Simulation summary

Q: What does HSE06 hybrid DFT give for Au2In (Fd-3m)?
A: The N(E) within ~0.2 eV of E_F is 0.354 states/eV per atom.